Computed values

[Pb(C₃H₂O₄)(OH)(H₂O)₂]⁻ anion in water, distorted seesaw, singlet, ligand bound by 1 carboxyl O; ligand, in any protonation state: malonate / ωB97M-V/SMD//B3LYP-D4 with no outer waters / IAO net charge q(Pb): 1.24 e / q_IAO(mal): -1.60 e / IAO charge per coordinated H2O (avg.): 0.02 e / net charge of the coordinated OH group in the intrinsic atomic orbital basis: -0.68 e / max q_IAO(H): 0.409 e
[Pb(C₆H₄O₂)(OH)]⁻ anion in water, distorted trigonal pyramidal, singlet, ligand bound by 2 phenolic O; ligand, in any protonation state: catecholate / ωB97M-V/SMD//B3LYP-D4 with no outer waters / IAO net charge q(Pb): 1.16 e / total IAO partial charge on catecholate: -1.47 e / net charge of the coordinated OH group in the intrinsic atomic orbital basis: -0.69 e / max q_IAO(H): 0.357 e